Calculated properties

Th2OsGe2 (C2/m) by PBEsol -> PBEsol temperature derivative of pressure at constant volume and 300 K 3.31 MPa/K, magnitude of (∂P/∂T)_V at room temperature from PBEsol 3.31 MPa/K
Li2CeBr6 (P-31m) by HSE06 -> calculated min. direct gap 2.64 eV